CaNb<sub>2</sub>O<sub>11</sub>P<sub>2</sub> [C2/c] was studied in r²SCAN, where its distance to the next valence band equals 0.04 eV.
Within r2SCAN+rVV10, Cs2PtI6 [Fm-3m] is found to have a distance to the next valence band of 0.00 eV.
Rb<sub>2</sub>GeI<sub>2</sub>Cl<sub>2</sub> [I4/mmm] was studied in r2SCAN+rVV10, where its distance to the next valence band equals 1.27 eV.
Within r2SCAN+rVV10, SnCs<sub>3</sub>Te<sub>3</sub> [C2/c] is found to have a distance to the next valence band of 0.00 eV.
PbMgTeO6 [P-31c] was studied in r²SCAN, where its distance to the next valence band equals 0.00 eV.
TiCs<sub>2</sub>I<sub>4</sub>F<sub>2</sub> [C2/m] was studied in r2SCAN+rVV10, where its distance to the next valence band equals 0.17 eV.
Within r²SCAN, HgSrLi<sub>2</sub>F<sub>8</sub> [P-1] is found to have a distance to the next valence band of 0.22 eV.
Within r²SCAN, SrAl4O7 [Pmn21] is found to have a distance to the next valence band of 0.00 eV.
Within r2SCAN+rVV10, Rb<sub>2</sub>Cs<sub>2</sub>OCl<sub>2</sub> [I4/mmm] is found to have a distance to the next valence band of 0.00 eV.
Sn<sub>3</sub>Li<sub>4</sub>Se<sub>8</sub> [R-3m] was studied in r²SCAN, where its distance to the next valence band equals 0.00 eV.
Within r2SCAN+rVV10, ULi<sub>6</sub>Se<sub>6</sub> [R-3m] is found to have a distance to the next valence band of 0.68 eV.
C<sub>10</sub>H<sub>22</sub>Cl<sub>4</sub>Cu<sub>2</sub>N<sub>2</sub> [P2<sub>1</sub>/c] was studied in r2SCAN+rVV10, where its distance to the next valence band equals 0.00 eV.
AuLi<sub>5</sub>O<sub>4</sub> [C2/m] was studied in r²SCAN, where its distance to the next valence band equals 0.25 eV.
Pb<sub>2</sub>Na<sub>7</sub>KO<sub>7</sub> [P2<sub>1</sub>/c] was studied in r²SCAN, where its distance to the next valence band equals 0.00 eV.
β-hafnium oxide phosphate was studied in r²SCAN, where its distance to the next valence band equals 0.00 eV.
Within r²SCAN, alumina [P1] is found to have a distance to the next valence band of 0.14 eV.